DFT results

Within AM05+SOC, CoMnO3 in R-3 is found to have a net spin moment of 0.00 μB per atom. Experimentally, CoMnO3 (R-3) has a saturation moment per atom of 0.14 μB (ilmenite, approximate, per formula unit).